Computed values

Task: estimate the DFT-r2SCAN result for ordered Pd4Te0.5S0.5 (space group P-4) (under biaxial strain of -1.6% in the (001) plane).
Answer: unit-cell edge length a 5.208 Å, cell parameter along the c axis 5.866 Å, ρ 10.55 g/cm3, nearest-neighbor distance averaged over all atoms 2.422 Å, minimum first-shell distance around S 2.380 Å and longest S–neighbour distance in the first coordination sphere 2.443 Å

Task: estimate the DFT-PBEsol result for MgNi2P2 (space group Fmmm).
Answer: unit-cell edge length a 5.394 Å, unit cell dimension b 5.410 Å, cell parameter along the c axis 8.928 Å, ρ 5.191 g/cm3, nearest-neighbor distance averaged over all atoms 2.342 Å and average distance between P and its 5 nearest neighbours 2.216 Å

Task: estimate the DFT-r2SCAN result for BaRu (space group P63/mmc) (remark: doubtful: two programs disagree under PBEsol).
Answer: unit-cell edge length a 5.412 Å

Q: What does DFT-r2SCAN give for ordered In0.25Ga0.75As0.25Sb0.75 (space group Cm) (at p = 3 GPa)?
A: The unit-cell edge length a is 6.179 Å, the unit cell dimension b is 5.405 Å, the cell parameter along the c axis is 10.69 Å, the ρ is 7.110 g/cm3, the nearest-neighbor distance averaged over all atoms is 2.737 Å and the minimum first-shell distance around Ga is 2.627 Å.